Q: What does DFT-HSE06 give for interstitial H in amorphous In-Ga-Sn-Zn oxide (In:Ga:Sn:Zn = 2:1:1:2) (mean over sites) (remark: a learned potential made the glass; not checked against measurements; only 9 of 18 sites gave a value; in r2SCAN it would probably ionise first at some sites; a larger cell would probably lower r2SCAN's barrier at most sites)?
A: The minimum one-step migration barrier of H from a metal cation to a lattice oxygen, giving OH, in the -1 charge state is 1.15 eV.

Task: estimate the DD-PBE0 result for oxygen vacancy (V_O) in amorphous indium tin oxide with In:Sn = 9:1 (mean across sites) (remark: a learned potential made the glass; not checked against measurements).
Answer: minimum activation energy for a single vacancy jump, charge state +2 0.59 eV

Q: What does HISS give for F-doped amorphous In-Zn-O (one F_O, In:Zn = 1:2) (mean across sites) (remark: a learned potential made the glass; not checked against measurements; a lower hop is often missed; one hop doesn't show how mobile it is)?
A: The minimum F jump barrier, charge state +1 is 1.25 eV.

Task: estimate the HSE06 (relaxed in HSE06) result for interstitial O in amorphous In-Ga-Zn oxide (In:Ga:Zn = 3:1:2) (mean over sites) (remark: a learned potential made the glass; not checked against measurements; it may sooner change its charge at some sites; a lower hop is often missed; the sites that gave a value needn't be typical).
Answer: lowest single-hop barrier (charge -2, the spare oxide ion moves on) 0.64 eV

Q: What does DFT-r2SCAN give for an interstitial O2 molecule in amorphous In-Ga-Zn oxide (In:Ga:Zn = 2:1:2) (mean over sites beside voids) (remark: a learned potential made the glass; not checked against measurements; it may sooner change its charge at most sites; a lower hop is often missed; one hop doesn't show how mobile it is; the sites that gave a value needn't be typical)?
A: The lowest single-hop migration barrier of O2 in charge state 0 is 1.21 eV.

Task: estimate the DD-PBE0 result for an O vacancy holding one H in amorphous In-W-Zn oxide (In:W:Zn = 3:1:2) (mean over sites) (remark: a learned potential made the glass; not checked against measurements).
Answer: minimum one-step migration barrier of H from a metal cation to a lattice oxygen, giving OH, in the +1 charge state 1.09 eV and lowest barrier for a single H hop between metal atoms, charge state +1 1.28 eV

Q: What does DD-PBE0 give for interstitial hydrogen in amorphous indium antimony oxide (In:Sb = 5:1) (mean across sites) (remark: a learned potential made the glass; not checked against measurements; only 4 of 12 sites gave a value; a larger cell would probably lower r2SCAN's barrier at most sites)?
A: The minimum one-step migration barrier of H from a metal cation to a lattice oxygen, giving OH, in the -1 charge state is 0.72 eV.

Q: What does DFT-HSE06 give for interstitial H in amorphous In-Sn-Zn oxide (In:Sn:Zn = 1:1:1) (mean over 3 sites with 2 In + 1 Sn around the hydroxyl's O) (remark: a learned potential made the glass; not checked against measurements)?
A: The lowest single-step proton hopping barrier between O atoms, charge state +1 is 0.67 eV.